With r2SCAN, we obtain for tetragonal Pb2SeTe (I4_1/amd, No. 141) a formation energy of -0.57 eV atom⁻¹.
With r2SCAN+rVV10, we obtain for CaCu3SiGe3O12 (R-3) a formation energy of -1.86 eV atom⁻¹.